Calculated properties

[HSE06] Ba3BeO4 (space group R-3c): calculated electronic band gap = 4.26 eV
[r²SCAN] tetragonal ordered HfGa0.5Al0.5 (space group P4/mmm), (311) surface plane: surface energy γ = 1.75 J/m²
[r²SCAN+rVV10] monoclinic Cs6ScSb3 (space group P21/m): formation energy per atom = -0.68 eV atom⁻¹
[r²SCAN] Pr7Ni3 (space group P63mc), interstitial H (remark: 4f moments left out): H binding energy (one added atom) = 0.77 eV, ΔV on adding one H atom = 6.5 Å^3, difference in total cell magnetic moment (with minus without one interstitial H atom) = 0.00 Bohr magnetons
[r²SCAN] BaCaZnGa2GeO8 (space group Pc): ρ = 4.94 g/cm3, formation energy ΔEcp relative to the most competing phases = 26 meV/atom, crystal binding energy relative to isolated atoms = 5.04 eV atom⁻¹
[r²SCAN] hexagonal Sc3C2Cl (space group P63/mmc): formation energy per atom = -1.21 eV atom⁻¹
[r²SCAN] Cu3ZnGa2Si5AsP12 (space group P1), neutral Cu vacancy, Cu-rich: defect formation enthalpy ΔHf = 1.25 eV
[HSE06] monoclinic NaBaHfSbO6 (space group P21/m): calculated Eg^dir = 5.38 eV, ρ = 6.95 g/cm3, formation energy ΔEcp relative to the most competing phases = 19 meV/atom
[HSE06] rhombohedral ZrV(BO3)2 (space group R-3): calculated electronic band gap = 2.54 eV
[r²SCAN+D4] monoclinic BiAsO3 (space group P21/c): ρ = 6.55 g/cm3, formation energy ΔEcp relative to the most competing phases = 94 meV/atom
[r²SCAN] Ni6RuPt5 (space group Pmmm): net magnetization = 0.78 μB/atom
[r²SCAN] L12 Pt3Pb (space group Pm-3m), (111) surface (remark: on (111), nearest to Pt): EFS(H2S dissociation, adjacent fragments, r²SCAN) = -0.95 eV
[r²SCAN+rVV10] orthorhombic Hg2CdSe2S (space group Cmc21): crystal elongation from the Wulff construction = 1.47, flatness of the Wulff construction = 1.14, surface area fraction of the dominant form on the equilibrium crystal shape = 30 %, mean specific surface energy of the Wulff polyhedron = 0.36 J/m², nanoparticle formation energy (size 5 nm) = -0.309 eV atom⁻¹, Wulff shape sphericity Ψ = 0.90
[r²SCAN] rhombohedral Cu3HfTa3O12 (space group R-3), (3-2-12) surface plane: surface energy γ = 0.07 J/m²
[r²SCAN, against HSE06's band edges] orthorhombic Tm2YSiO5N (space group Cmc21), interstitial copper atom (remark: 4f levels left out): depth of the donor charge transition level from the CBM = 1.62 eV, trap depth of the deepest defect level, relative to the nearest band edge = 1.62 eV, acceptor ionisation energy (EA − EV) = 4.08 eV
[r²SCAN] tetragonal PbSiC2 (space group I-42d): average volume per atom = 13.7 Å^3/atom